Computed values

Calculations on [Ga(C<sub>7</sub>H<sub>5</sub>O<sub>2</sub>)(H<sub>2</sub>O)<sub>5</sub>]²⁺ in aqueous solution (octahedral, singlet, ligand bound by 1 carboxyl O; ligand, in any protonation state: benzoate) with B3LYP-D4/C-PCM with 12 explicit outer waters yield a mean Ga–O_carboxyl distance of 1.978 Å, an average Ga–OH₂ bond length of 1.996 Å, a no. of H-bonds donated to outer H₂O of 9 and a no. of H-bonds accepted from outer H₂O of 1.

With B3LYP-D4/C-PCM with 12 explicit outer waters, we obtain for [Ga(C<sub>3</sub>H<sub>6</sub>NO<sub>2</sub>)(H<sub>2</sub>O)<sub>4</sub>]²⁺ in aqueous solution (octahedral, singlet, ligand bound by 1 amine N and 1 carboxyl O; ligand, in any protonation state: L-alaninate) a mean Ga–O_carboxyl distance of 1.981 Å, a d<sub>av</sub>(Ga–N_amine) of 2.063 Å, an average Ga–OH₂ bond length of 2.006 Å, a no. of H-bonds donated to outer H₂O of 8 and a no. of H-bonds accepted from outer H₂O of 2.